First-principles data

GGA-PBEsol run on B2 cesium iodide finished: relative permittivity ε_r (electronic contribution, averaged over directions) = 3.503, n_avg (long-wavelength limit, mean over directions) = 1.872, birefringence Δn (n_e − n_o) = 0.000; vs lab value: electronic permittivity = 3.02 (290 K), refractive index = 1.74 (infrared)
PBE0@PBE run on PbSnO2 (space group Pma2), +1% biaxial strain in the (001) plane (remark: doubtful: the k-points may have missed a band edge, or a crossing of bands) finished: calculated smallest direct gap = 3.464 eV